When cubic TcScCaSrO6 in F-43m is calculated with PBEsol, the formation energy is -2.69 eV/atom.
We ran PBEsol on tetragonal NiCuSrAs2 in I-4m2 (-3% strain applied along the [100] axis) and found that its theoretical band gap is 0.00 eV.